Computed values

We ran r2SCAN ΔSCF on an O atom (of a hydroxyl; neighbours In at 2.05 Å (which has 5 O), In at 2.15 Å (6 O); H at 0.999 Å; 1.0 Å from the defect) at an O vacancy holding two H (charge +2; as one H on metal and a hydroxyl; the missing O was bonded to 3 In and 1 Zn; nearest metals Zn at 1.7 Å, In at 2.2 Å, In at 2.3 Å, In at 2.5 Å and Zn at 3.0 Å) in amorphous InGaZnO4 (remark: a learned potential made the glass; without the cell's charged background, about 0.2 eV higher per unit of positive charge) and found that its E$_{B}$(O 1s) − ⟨E$_{B}$(O 1s, defect-free film)⟩ is 0.47 eV.